Simulation summary

DFT (PBE) run on MnKS2 [C2/c], (001) face, film 4.9 angstroms in thickness finished: CBM depth below vacuum = 2.91 eV
HSE06@PBE run on zinc-blende AlAs [F-43m], (110) face, film 10.0 angstroms in thickness finished: CBM depth below vacuum = 4.36 eV; vs expt.: AlAs (F-43m): electron affinity 3.5 eV (approximate value)
HSE06 hybrid DFT run on GeBi2Te4 [R3m], free-standing 2D crystal, 1-layer (remark: doubtful) finished: CBM depth below vacuum = 5.03 eV
r2SCAN meta-GGA run on SnSe2, Bi_Sn in a sheet, with 14.3% bismuth finished: CBM depth below vacuum = 6.14 eV
DFT (PBEsol) run on Bi2Br3Cl3, free-standing 2D crystal (remark: doubtful) finished: CBM depth below vacuum = 4.28 eV
DFT (PBEsol) run on chalcopyrite SnZnAs2, (110) face, film 10.3 angstroms in thickness finished: CBM depth below vacuum = 4.61 eV
DFT (PBE) run on GaSb [Pa-3], (001) face, film 7.5 angstroms in thickness finished: CBM depth below vacuum = 4.03 eV; vs expt.: GaSb (zincblende, F-43m): electron affinity 4.03 eV (298 K)
HSE06@PBE run on Sb2Se3 [Pnma], free-standing 2D crystal, 2 monolayers finished: CBM depth below vacuum = 4.03 eV; vs expt.: Sb2Se3 (Pnma): electron affinity 4.15 eV
PBE+D3(BJ) run on Al5PAs3Sb [Imm2], (010) face, film 8.2 angstroms in thickness finished: CBM depth below vacuum = 4.11 eV
PBE+D3 run on BiSrBa [Imm2], (100) face, film 5.1 angstroms in thickness finished: CBM depth below vacuum = 0.35 eV
DFT (PBE) run on layered hexagonal AlN [P63/mmc], (0001) surface, 10.5 Å film finished: CBM depth below vacuum = 2.06 eV; vs expt.: AlN (phase not stated): electron affinity 1.9 eV (clean surface, approximate)
HSE06@PBE run on Cd2SnF6 [I4/mmm], (100) face, film 5.9 angstroms in thickness finished: CBM depth below vacuum = 3.79 eV
DFT (PBE) run on SnSi2 [Imm2], (010) face, 6.2 Å thick hydrogen-passivated film finished: CBM depth below vacuum = 3.75 eV
optB88-vdW run on 2H-WTe2 [P63/mmc], sheet, 3 layers finished: CBM depth below vacuum = 3.80 eV
rVV10 run on SnPb3O4 [I4mm], sheet, 3 layers (remark: doubtful) finished: CBM depth below vacuum = 2.34 eV
DFT (PBE) run on V2CaAs2 [P-3m1], (11-20) face, film 3.9 angstroms in thickness finished: CBM depth below vacuum = 4.06 eV
PBE+D3(BJ) run on stishovite (SiO2) [P42/mnm], (110) surface, 8.9 Å film finished: CBM depth below vacuum = 4.07 eV; vs expt.: SiO2 (amorphous): electron affinity 0.9 eV (298 K)
PBE+D3 run on Bi3SbTe6 [Pm], free-standing 2D crystal, 1-layer (remark: doubtful) finished: CBM depth below vacuum = 4.34 eV
HSE03 run on alpha-PtO2 [P-3m1], sheet, 2 layers finished: CBM depth below vacuum = 5.21 eV
DFT (PBEsol) run on Zn3Hg2S4Se [Imm2], (010) face, film 5.9 angstroms in thickness finished: CBM depth below vacuum = 4.26 eV
HSE06@PBE run on SnGeO4 [Cmmm], (010) surface, 6.6 Å film finished: CBM depth below vacuum = 6.19 eV
RPBE+D3 run on BiSbTe3 [R3m], sheet, 3 layers (remark: doubtful) finished: CBM depth below vacuum = 4.03 eV
r2SCAN meta-GGA run on AgCl, film, in (001) orientation,, ca. 11 Å thick, outermost silver exchanged for sodium finished: CBM depth below vacuum = 2.65 eV
optB88-vdW run on LaYO2I2 [Imma], sheet, 2 layers finished: CBM depth below vacuum = 2.85 eV
DFT (PBE) run on VHfO4 [Pc], (010) face, film 14.8 angstroms in thickness finished: CBM depth below vacuum = 4.62 eV
DFT-LDA run on wurtzite MgSe [P6_3mc], (10-10) face, film 11.0 angstroms in thickness finished: CBM depth below vacuum = 3.84 eV
r2SCAN meta-GGA run on Bi4S3Te3 [Cm], (010) face, film 6.3 angstroms in thickness (remark: doubtful: the cell's symmetry or starting geometry may have kept it from a lower structure) finished: CBM depth below vacuum = 4.27 eV
DFT (PBE) run on Al5NP4 [Imm2], (100) face, film 5.6 angstroms in thickness finished: CBM depth below vacuum = 4.86 eV
DFT (PBEsol) run on InSbTe3, free-standing 2D crystal (remark: doubtful) finished: CBM depth below vacuum = 4.95 eV
r²SCAN+D4 run on zinc-blende MgO, (110) face, film 8.2 angstroms in thickness finished: CBM depth below vacuum = 2.38 eV; vs expt.: MgO (Fm-3m): electron affinity 1 eV
PBE+D3(BJ) run on ZnI2O6 [P3], free-standing 2D crystal, 1-layer (remark: doubtful) finished: CBM depth below vacuum = 1.63 eV
HSEsol run on Al2CO [P-6m2], (11-20) face, film 3.5 angstroms in thickness finished: CBM depth below vacuum = 3.02 eV